First-principles data

crystal  symmetry  theory  lowest optical phonon at the zone centre (negative if imaginary) [cm⁻¹]
NbZrSb  I4/mmm, tetragonal  HSE06  92.10